First-principles data

Task: estimate the DFT-r2SCAN result for MgPtAg [C2/m, monoclinic].
Answer: average interband contribution to Im(ε) in the 800–2500 nm range 25

Task: estimate the GW (G₀W₀@r²SCAN) result for Hf2N2S [P-3m1, trigonal].
Answer: theoretical min. direct gap 3.03 eV, quasiparticle residue at the top of the valence band 0.78, quasiparticle renormalization factor Z at the CBM 0.81, theoretical Eg^SOC 1.90 eV and theoretical lowest direct energy gap with spin–orbit effects 3.03 eV

Q: What does DFT-r2SCAN give for Ti5Si [Cmmm, orthorhombic]?
A: The average QTAIM atomic volume of Ti is 14.9 Å³ and the average QTAIM atomic volume of Si is 23.1 Å³.

Task: estimate the r²SCAN+U result for RbCr(C2O4)2·2H2O [C2/m, monoclinic].
Answer: shear modulus 11.2 GPa, Young's modulus 28.7 GPa, Poisson's ratio ν 0.28, mass density 2.37 g/cm³, K 18.4 GPa and universal anisotropy index (5G_V/GR + KV/KR − 6) 2.2

Q: What does r²SCAN shifted to the HSE06 gap give for BaZr4(PO4)6 [R-3, rhombohedral]?
A: The refractive index in the long-wavelength limit is 1.66, the ion-clamped dielectric constant is 2.77, the n(589 nm) is 1.68, the birefringence in the long-wavelength limit is 0.021, the optical birefringence at 589 nm is 0.022 and the Abbe number is 49.

Task: estimate the r²SCAN+rVV10 result for LaPuO2Br2 [P4mm].
Answer: La 5d electron count per atom (filled states) 1.2, occupied La 5d band center relative to the valence band maximum -4.97 eV, La 4f electron count per atom (filled states) 0.2, occupied La 4f band center relative to the valence band maximum -4.04 eV, Pu 6d electron count per atom (filled states) 1.2 and occupied Pu 6d band center relative to the valence band maximum -5.00 eV

Task: estimate the DFT-r2SCAN result for Sc2Mg5Zn [Amm2, orthorhombic].
Answer: electric field gradient Vzz at Zn 2.22 ×10²¹ V/m², EFG asymmetry parameter η at the Zn site 0.51, absolute value of the nuclear quadrupole coupling constant of zinc 6.55 MHz and highest-frequency Zn NQR line 1.88 MHz

Task: estimate the DFT-HSE06 result for Li4Mn3Sb(PO4)4 [P1].
Answer: largest absolute integrated magnetization in any Mn atomic sphere 4.26 μ_B and largest absolute integrated magnetization in any Sb atomic sphere 0.11 μ_B

Task: estimate the DFT-r2SCAN result for IrPdAs [P4/nmm, tetragonal].
Answer: average QTAIM atomic volume of Ir 16.3 Å³, average QTAIM atomic volume of Pd 17.3 Å³ and average QTAIM atomic volume of As 14.2 Å³

Task: estimate the DFT-r2SCAN result for Mg5IrPt4 [P4/mmm, tetragonal].
Answer: plasma frequency 5.09 eV, rms Fermi velocity ⟨v_F²⟩^(1/2) 7.00 ×10⁵ m/s, ρλ 15.2 ×10⁻¹⁶ Ω m², minimum plasma energy ħω_p 5.03 eV, highest plasma frequency ωp in any direction 5.19 eV and ρλ product along the best axis 13.5 ×10⁻¹⁶ Ω m²

Task: estimate the DFT-r2SCAN result for Pt3AgZn2 [P4/mmm, tetragonal].
Answer: shear modulus 59.0 GPa, Young's modulus 160 GPa, Poisson's ratio ν 0.36, mass density 15.4 g/cm³, K 184 GPa and universal anisotropy index (5G_V/GR + KV/KR − 6) 1.0

Q: What does DFT-r2SCAN give for Rb3SrCd2F9 [P-3m1, trigonal]?
A: The average QTAIM atomic volume of Rb is 27.1 Å³, the average QTAIM atomic volume of Sr is 16.2 Å³, the average QTAIM atomic volume of Cd is 13.8 Å³ and the average QTAIM atomic volume of F is 16.8 Å³.

Q: What does r²SCAN+rVV10 give for La4SiSeS2 [P2/m]?
A: The bulk modulus K is 75 GPa.

Task: estimate the DFT-r2SCAN result for SrY3Mg4 [P4/mmm, tetragonal].
Answer: (ρλ)_max (worst transport axis) 21.4 ×10⁻¹⁶ Ω m² and spin polarization of the current 13 %

Q: What does r²SCAN+SOC give for LuZrF7 [P21, monoclinic]?
A: The r2SCAN Eg w/ SOC is 5.85 eV.

Q: What does r²SCAN+rVV10 give for Y3Se [R-3m, rhombohedral]?
A: The average QTAIM atomic volume of Y is 28.5 Å³ and the average QTAIM atomic volume of Se is 29.8 Å³.